Computed values

Compound; Case; Method; Remark; Result
bilayer WS2 on monolayer MoS2 with the bottom-to-top stacking sequence AbA/BaB/AcA; stacking written from the bottom layer up, anion sites capitalized, lattice mismatch fully accommodated by strain; optB86b-vdW; not checked against measurements; "a 3.166 Å; E_b per interface 25.11 meV/Å^2; Δφ (electrostatic potential in vacuum, above minus below) -22.7 mV; 2D polarization P_z (+z upward, normal to the layers) -0.201 pC/m"
α-In2Se3 bilayer with outward-facing fourfold-coordinated sides along the AbBcA BaCcB → AbBcA CbAaC sliding path; anion sites in capitals, lowest plane first, at a biaxial strain of -2%; rev-vdW-DF2; "not checked against measurements; a layer's own planes slip at some shifts, so it may keep its form only by symmetry"; "lattice constant (fixed at the monolayer value under this strain) 3.976 Å; change in the potential step ΔV = V(vacuum above) − V(vacuum below) -55.1 mV; switchable P_2D (half the absolute change in vertical dipole per area) 0.244 pC/m"
5-layer stack of BN in Ab Ba Cb Bc Cb stacking; stacking notation starts at the bottom, capitals mark anions; r2SCAN+rVV10; -; lattice constant set equal to that of the freestanding monolayer 2.498 Å
vertical stack of 4 MoSe2 monolayers in the order AbA/CaC/AcA/CbC; stacking notation starts at the bottom, capitals mark anions; r2SCAN+rVV10; -; lattice constant set equal to that of the freestanding monolayer 3.302 Å
an antiparallel bilayer of SnSe2 sliding from AbC AcB to AbC BaC stacking; at -4% biaxial strain, sites lettered from the bottom, anions in capitals; LDA; not checked against measurements; "lattice constant (fixed at the monolayer value under this strain) 3.620 Å; change in the potential step ΔV = V(vacuum above) − V(vacuum below) -38.5 mV; switchable P_2D (half the absolute change in vertical dipole per area) 0.171 pC/m; sliding energy barrier 21.51 meV per unit cell; area-normalised energy barrier to interlayer sliding 1.895 meV/Å^2; theoretical shear strength for interlayer slip 463 MPa"
antiparallel bilayer of CdI2-type PbCl2 on InSe sliding from AbbA BaC to AbbA CbA stacking; stacking written from the bottom layer up, anion sites capitalized, lattice mismatch fully accommodated by strain; r2SCAN+rVV10; not checked against measurements; "a 4.071 Å; biaxial strain ε applied to the InSe layer 1.64 %; biaxial strain of the CdI2-type PbCl2 layer -5.37 %; change in the potential step ΔV = V(vacuum above) − V(vacuum below) 31.6 mV; switchable P_2D (half the absolute change in vertical dipole per area) 0.140 pC/m; interlayer binding energy (in AbbA BaC stacking) 12.23 meV/Å²"
antiparallel bilayer of GaS on H-MoTe2 sliding from AbA BaaB to AbA CbbC stacking; stacking written from the bottom layer up, anion sites capitalized, lattice mismatch fully accommodated by strain; r2SCAN+rVV10; not checked against measurements; "a 3.557 Å; biaxial strain of the H-MoTe2 layer 0.59 %; biaxial strain ε applied to the GaS layer -0.54 %; change in the potential step ΔV = V(vacuum above) − V(vacuum below) 13.0 mV; switchable P_2D (half the absolute change in vertical dipole per area) 0.058 pC/m; interlayer binding energy (in AbA BaaB stacking) 17.85 meV/Å²"
6-layer stack of H-MoTe2 in AbA BcB CaC AbA BcB CaC stacking; stacking notation starts at the bottom, capitals mark anions; optB86b-vdW; not checked against measurements; "lattice constant set equal to that of the freestanding monolayer 3.518 Å; E_b per interface 24.96 meV/Å^2; Δφ (electrostatic potential in vacuum, above minus below) -284.3 mV; 2D polarization P_z (+z upward, normal to the layers) -2.517 pC/m"